DFT results

Q: What does PBEsol+D3 give for Ag-site Lu in chalcopyrite AlAgTe2 (1/10 substitution) (remark: doubtful: the moment doesn't fit the electron count, so bands are partly filled on this k-mesh)?
A: The computed widest gap near the Fermi level is 1.221 eV and the computed gap between filled and empty levels is 0.000 eV.
Measurements on undoped AlAgTe2 (chalcopyrite, I-42d) find a band gap of 2.27 eV (300 K).